Simulation summary

[DFT (r2SCAN)] Ta2Co3Al (R-3m): maximum local moment m_max = 1.26 μ_B, magnetisation μ0M = 0.24 T, spin polarization ratio at the Fermi energy (absolute value) = 0.00 %, min(E_non-FM) − EFM = -10 meV per magnetic atom
[DFT (r2SCAN)] MnAu3Sn4 (P63mc): shear elastic modulus = 20 GPa, Young modulus = 57 GPa